First-principles data

[SevenNet-0 (machine-learned potential)] In2GaAlO6 (P-6m2), neutral In vacancy, 30-atom cell, from the pure elements: E_form = 7.7 eV
[PBEsol] NbSe2, neutral point defect V_{Nb} in a sheet, 36-atom cell, Se-rich: E_form = 2.6 eV
[r2SCAN] Ge11C (P3m1), neutral Ge vacancy (site 6 of 11), 36-atom cell, C-rich (remark: doubtful: it includes the strain energy of another functional's geometry): E_form = 1.5 eV
[SevenNet-0+D3(BJ) (machine-learned potential)] Hf2N2ClBr (R3m), neutral point defect V_{Hf} (site 2 of 2), 24-atom cell, from the pure elements: E_form = 11.4 eV